Calculated properties

Calculations on the etch step (*O)2Si(OH)2 + HF(g) + NH3(g) → (*O)SiF(OH)2 + *OH + NH3(g) (HF breaking the Si-O back bond, with NH3 as the proton's relay) on amorphous SiO2 with 4.1 OH per nm² (at a site where one Si atom starts bonded to O at 1.60, O at 1.63, O at 1.64, O at 1.64 Å, 1.45 nm² cell) with r2SCAN+rVV10 (remark: this method missed its lab check on barriers; a better way to the gas may need less; a higher saddle may lie on the way; one patch of a glass that a learned potential made; one site of one small amorphous model; the saddle covers only a later part of the step; the surface is metastable, as it has a lower form) yield a max_(i<j) (Ej − Ei) along the reaction path, including desorption of 1.26 eV. Calculations on inward hopping of F at the Al termination of NiAl(100) (θ_F = 10.6 nm⁻² (7 atoms/cell), least-bound adatom, IS: lowest on-surface minimum, FS: lowest subsurface minimum at depth ≤ 2.15 Å, rest of the adlayer still adsorbed) with rev-vdW-DF2 (remark: not checked against measurements; metastable, as a structure with a displaced host atom lies lower; a lower minimum on the outer side makes the barrier from there higher; the saddle leads to a state with a displaced host atom) yield an effective barrier for the overall process, ZPE not included of 1.90 eV. Calculations on outward diffusive transport of hydrogen at the stepped (211)-oriented Rh surface (15.5 H/nm² adlayer (11/cell), weakest-bound atom, 2.15–4.3 Å deep → subsurface ≤ 2.15 Å deep, most stable site of each range, rest on the surface) with RPBE on rescaled rev-vdW-DF2 geometries (remark: not checked against measurements) yield an effective barrier for the overall process, ZPE not included of 0.34 eV. Calculations on the reaction O-H* + Sb(NMe2)3 → O-Sb(NMe2)2* + HNMe2 (first ligand exchange) on OH-terminated α-Al2O3(0001) with a bridging-OH coverage of 15.3 per nm² (A = 1.37 nm² per surface cell) with RPBE//r2SCAN+rVV10 (remark: r2SCAN+rVV10 missed its lab check on barriers; includes a rearrangement after desorption) yield a ΔE‡_overall, largest rise from any state to a subsequent one, desorption step included of 1.56 eV. With ωB97M-V//r2SCAN+rVV10, we obtain for the reaction O-Hf(C5H5)(NMe2)2* + H2O → O-Hf(C5H5)(NMe2)(OH)* + HNMe2 (co-reactant's ligand exchange; following O-H* + HfCp(NMe2)3 → O-Hf(C5H5)(NMe2)2* + HNMe2; the grafted Hf is bonded to two O of the surface) on hydroxylated m-ZrO2(-111) with 4.5 bridging OH groups per nm² (A = 1.33 nm² per surface cell) (remark: r2SCAN+rVV10 missed its lab check on barriers; a higher saddle may lie on the way; the barrier may be largely the molecule's release from another site; the path ends above the lowest product, and the step's own rise may be far lower) a ΔE‡_overall, largest rise from any state to a subsequent one, desorption step included of 1.08 eV. Calculations on the etch step (*Si)(*SiH)2SiH + Br(g) → (*Si)(*SiH)2Si• + HBr(g) (Br• taking H) on Si(110), with one H on each top Si atom (1.25 nm² cell) with HSE06-D3(BJ)//r2SCAN+rVV10 with a ωB97M-V cluster correction (remark: r2SCAN+rVV10 missed its lab check on barriers; no saddle was found; semilocal DFT tends to lower or remove radicals' barriers) yield a ΔE_overall (maximum of later-state minus earlier-state energy, incl. desorption) of 0.16 eV. With r2SCAN+rVV10 on rescaled rev-vdW-DF2 geometries, we obtain for inward hopping of F at the Sc termination of ScSi(010) (c < a < b axes, F loading 10.3 atoms/nm² (6 per cell), one atom—the most weakly bound—going from its preferred surface site to its preferred site ≤ 2.15 Å deep, rest of the layer on the surface) (remark: not checked against measurements; the saddle leads to a state with another adatom moved) an effective barrier for the overall process, ZPE not included of 1.43 eV. With RPBE on rescaled rev-vdW-DF2 geometries, we obtain for outward diffusion of N at the stepped Ru(10-15) surface (the most weakly bound atom of an adsorbed layer of 4.9 N atoms/nm² (5 per cell), with the others left on the surface, from its most stable site up to 2.15 Å deep to that on the surface) (remark: not checked against measurements; a lower route may have been missed) an effective barrier for the overall process, ZPE not included of 0.40 eV.